Calculated properties

Q: What does r2SCAN give for an In atom (bonded to 4 O at 2.03 to 2.12 Å) in amorphous phase of In-Ga-Zn-O with 10:1:1 cation stoichiometry (quenched sample no. 6, free of defects) (remark: such values missed their lab check, which had only other elements; a learned potential made the glass)?
A: The ¹¹⁵In quadrupole coupling C_Q (eQV_zz/h) is -232 MHz and the electric field gradient asymmetry parameter is 0.58.

Task: estimate the r2SCAN result for an In atom (bonded to 5 O at 2.04 to 2.21 Å) in amorphous phase of In-Ga-Zn-O with 3:1:1 cation stoichiometry (quenched sample no. 6, free of defects) (remark: such values missed their lab check, which had only other elements; a learned potential made the glass).
Answer: ¹¹⁵In quadrupole coupling C_Q (eQV_zz/h) 152 MHz and electric field gradient asymmetry parameter 0.56

Q: What does r2SCAN give for an In atom (bonded to 6 O; 3.21 Å from the defect) at an O vacancy holding two H (charge +2; as one H on metal and a hydroxyl; the missing O was bonded to 2 In and 2 Zn; nearest metals In at 2.1 Å, In at 2.2 Å, Zn at 2.6 Å, Zn at 3.1 Å and Zn at 3.2 Å) in amorphous In-Ga-Zn oxide (In:Ga:Zn = 2:1:3) (remark: such values missed their lab check, which had only other elements; a learned potential made the glass)?
A: The ¹¹⁵In quadrupole coupling C_Q (eQV_zz/h) is 273 MHz and the electric field gradient asymmetry parameter is 0.73.

Q: What does HSE06 on r²SCAN geometries give for an In atom (bonded to 5 O at 2.05 to 2.28 Å) in amorphous indium-zinc oxide (2:1 In:Zn) (quenched sample no. 4, free of defects) (remark: such values missed their lab check, which had only other elements; a learned potential made the glass)?
A: The ¹¹⁵In quadrupole coupling C_Q (eQV_zz/h) is 281 MHz.

Q: What does r2SCAN give for an In atom (bonded to 6 O; 3.82 Å from the defect) at an O vacancy holding two H (charge +2; as one H on metal and a hydroxyl; the missing O was bonded to 1 In, 2 Ga and 1 Zn; nearest metals Ga at 1.8 Å, Ga at 2.3 Å, In at 2.4 Å, Zn at 2.8 Å and Ga at 3.4 Å) in amorphous phase of In-Ga-Zn-O with 2:3:1 cation stoichiometry (remark: such values missed their lab check, which had only other elements; a learned potential made the glass)?
A: The ¹¹⁵In quadrupole coupling C_Q (eQV_zz/h) is 216 MHz and the electric field gradient asymmetry parameter is 0.82.

Q: What does HSE06 on r²SCAN geometries give for an In atom (bonded to 5 O; to 6 O without the defect; 2.26 Å from the defect) at an O vacancy (charge +2; the missing O was bonded to 3 In; nearest metals In at 2.3 Å, In at 2.5 Å, In at 3.2 Å, In at 3.6 Å and In at 3.7 Å) in amorphous indium-zinc oxide (5:1 In:Zn) (remark: such values missed their lab check, which had only other elements; a learned potential made the glass; includes a lasting rearrangement of the glass)?
A: The ¹¹⁵In quadrupole coupling C_Q (eQV_zz/h) is 320 MHz.

Task: estimate the r2SCAN result for an In atom (bonded to 5 O at 2.08 to 2.30 Å) in amorphous phase of In-Ga-Zn-O with 2:1:2 cation stoichiometry (quenched sample no. 5, free of defects) (remark: such values missed their lab check, which had only other elements; a learned potential made the glass).
Answer: ¹¹⁵In quadrupole coupling C_Q (eQV_zz/h) 243 MHz and electric field gradient asymmetry parameter 0.56

Q: What does LAK on r²SCAN geometries give for an In atom (bonded to 6 O; 2.36 Å from the defect) at interstitial H (charge -1; as a hydroxyl; nearest metals In at 2.3 Å, In at 2.4 Å, In at 2.7 Å, In at 2.9 Å and In at 2.9 Å) in amorphous indium-gallium oxide (3:1 In:Ga) (remark: such values missed their lab check, which had only other elements; a learned potential made the glass; metals trap two of the electrons, and in HSE06 such forms are almost never as stable as charge +1; the sign means little, as η is near 1)?
A: The ¹¹⁵In quadrupole coupling C_Q (eQV_zz/h) is -139 MHz.

Task: estimate the HSE06 on r²SCAN geometries result for an In atom (bonded to 5 O; 3.60 Å from the defect) at two interstitial H from a split H2 (charge 0; as one H on metal and a hydroxyl; the metals nearest to either H are In at 1.8 Å, Ga at 2.3 Å, In at 2.7 Å, In at 2.7 Å and In at 2.8 Å) in amorphous indium-gallium oxide (1:1 In:Ga) (remark: such values missed their lab check, which had only other elements; a learned potential made the glass).
Answer: ¹¹⁵In quadrupole coupling C_Q (eQV_zz/h) -449 MHz

Task: estimate the HSE06 on r²SCAN geometries result for an In atom (with a share of the trapped electrons; neighbours O at 2.14, 2.20 and 2.38 Å; nearest metal In at 3.33 Å; 2.53 Å from the defect) at interstitial H (charge -1; as a hydroxyl; nearest metals Ga at 2.4 Å, In at 2.5 Å, In at 2.7 Å, In at 2.9 Å and In at 3.0 Å) in amorphous indium-gallium oxide (2:1 In:Ga) (remark: such values missed their lab check, which had only other elements; a learned potential made the glass; the structure isn't a minimum in HSE06; it may ionize in a larger cell; metals trap two of the electrons, and in HSE06 such forms are almost never as stable as charge +1; the sign means little, as η is near 1).
Answer: ¹¹⁵In quadrupole coupling C_Q (eQV_zz/h) -276 MHz and electric field gradient asymmetry parameter 0.87

Task: estimate the r2SCAN result for an In atom (bonded to 5 O; 3.90 Å from the defect) at interstitial H (charge -1; as a hydroxyl; nearest metals In at 2.7 Å, In at 2.8 Å, In at 2.9 Å, In at 3.2 Å and In at 3.7 Å) in amorphous-phase In$_{2}$O$_{3}$ (remark: such values missed their lab check, which had only other elements; a learned potential made the glass; metals trap two of the electrons, and in HSE06 such forms are almost never as stable as charge +1).
Answer: ¹¹⁵In quadrupole coupling C_Q (eQV_zz/h) 235 MHz and electric field gradient asymmetry parameter 0.20

Q: What does HSE06 on r²SCAN geometries give for an In atom (bonded to 5 O; to 6 O without the defect; 2.74 Å from the defect) at an O vacancy (charge 0; the missing O was bonded to 2 In, 1 Ga and 1 Zn; nearest metals Zn at 1.5 Å, Ga at 1.7 Å, In at 2.2 Å, In at 2.7 Å and In at 3.2 Å) in amorphous phase of In-Ga-Zn-O with 3:2:1 cation stoichiometry (remark: such values missed their lab check, which had only other elements; a learned potential made the glass; the sign means little, as η is near 1)?
A: The ¹¹⁵In quadrupole coupling C_Q (eQV_zz/h) is 201 MHz.

Q: What does r2SCAN give for an In atom (with a share of the trapped electrons; neighbours O at 2.13, 2.15, 2.16 and 2.18 Å; nearest metal Ga at 2.55 Å; 2.09 Å from the defect) at an O vacancy (charge 0; the missing O was bonded to 2 In and 1 Ga; nearest metals Ga at 1.4 Å, In at 2.1 Å, In at 2.5 Å, Ga at 2.9 Å and Ga at 3.3 Å) in amorphous indium-gallium oxide (1:2 In:Ga) (remark: such values missed their lab check, which had only other elements; a learned potential made the glass; the sign means little, as η is near 1)?
A: The ¹¹⁵In quadrupole coupling C_Q (eQV_zz/h) is 245 MHz and the electric field gradient asymmetry parameter is 0.97.

Q: What does LAK on r²SCAN geometries give for an In atom (with a share of the trapped electrons; neighbours O at 2.16, 2.24, 2.26, 2.48 and 2.49 Å; nearest metal Ga at 2.72 Å; 2.92 Å from the defect) at interstitial H (charge -1; as a hydroxyl; nearest metals Ga at 2.3 Å, Ga at 2.4 Å, In at 2.5 Å, Ga at 2.6 Å and In at 2.9 Å) in amorphous In-Ga-Zn oxide (In:Ga:Zn = 1:2:1) (remark: such values missed their lab check, which had only other elements; a learned potential made the glass; metals trap two of the electrons, and in HSE06 such forms are almost never as stable as charge +1; includes a lasting rearrangement of the glass)?
A: The ¹¹⁵In quadrupole coupling C_Q (eQV_zz/h) is -275 MHz and the electric field gradient asymmetry parameter is 0.22.

Task: estimate the HSE06 on r²SCAN geometries result for an In atom (bonded to 5 O; 3.83 Å from the defect) at an O vacancy with one H 3.6 Å away (charge -1; as H on metal; the missing O was bonded to 2 In and 2 Zn; the metals nearest to the vacant site are In at 1.8 Å, In at 2.1 Å, Zn at 2.3 Å, Zn at 2.4 Å and In at 3.5 Å) in amorphous phase of In-Ga-Zn-O with 1:1:4 cation stoichiometry (remark: such values missed their lab check, which had only other elements; a learned potential made the glass; it may ionize in a larger cell; metals trap two of the electrons, and in HSE06 such forms are almost never as stable as charge +1).
Answer: ¹¹⁵In quadrupole coupling C_Q (eQV_zz/h) -213 MHz

Q: What does r2SCAN give for an In atom (bonded to 6 O; 2.54 Å from the defect) at an O vacancy holding two H (charge +2; as one H on metal and a hydroxyl; the missing O was bonded to 2 In and 2 Zn; nearest metals Zn at 1.9 Å, In at 2.4 Å, Zn at 2.7 Å, In at 2.7 Å and Zn at 3.1 Å) in amorphous In-Zn oxide (In:Zn = 1:2) (remark: such values missed their lab check, which had only other elements; a learned potential made the glass)?
A: The ¹¹⁵In quadrupole coupling C_Q (eQV_zz/h) is -142 MHz and the electric field gradient asymmetry parameter is 0.58.

Task: estimate the r2SCAN result for an In atom (with a share of the trapped electrons; neighbours O at 2.16, 2.16, 2.21, 2.23 and 2.26 Å; nearest metal Ga at 2.93 Å; 3.87 Å from the defect) at interstitial H (charge -1; as a hydroxyl; nearest metals In at 2.4 Å, Ga at 2.5 Å, In at 2.5 Å, In at 2.6 Å and Zn at 2.7 Å) in amorphous phase of In-Ga-Zn-O with 4:1:1 cation stoichiometry (remark: such values missed their lab check, which had only other elements; a learned potential made the glass; it may ionize in a larger cell; metals trap two of the electrons, and in HSE06 such forms are almost never as stable as charge +1; includes a lasting rearrangement of the glass).
Answer: ¹¹⁵In quadrupole coupling C_Q (eQV_zz/h) 114 MHz and electric field gradient asymmetry parameter 0.27

Q: What does HSE06 on r²SCAN geometries give for an In atom (bonded to 6 O; 3.64 Å from the defect) at an O vacancy holding two H (charge +2; as one H on metal and a hydroxyl; the missing O was bonded to 2 In and 2 Zn; nearest metals Zn at 1.9 Å, In at 2.1 Å, Zn at 2.6 Å, In at 3.0 Å and In at 3.6 Å) in amorphous indium-zinc oxide (1:1 In:Zn) (remark: such values missed their lab check, which had only other elements; a learned potential made the glass)?
A: The ¹¹⁵In quadrupole coupling C_Q (eQV_zz/h) is 70 MHz.

Q: What does r2SCAN give for an In atom (bonded to 5 O at 2.05 to 2.19 Å) in amorphous phase of In-Ga-Zn-O with 1:4:1 cation stoichiometry (quenched sample no. 8, free of defects) (remark: such values missed their lab check, which had only other elements; a learned potential made the glass)?
A: The ¹¹⁵In quadrupole coupling C_Q (eQV_zz/h) is 200 MHz and the electric field gradient asymmetry parameter is 0.18.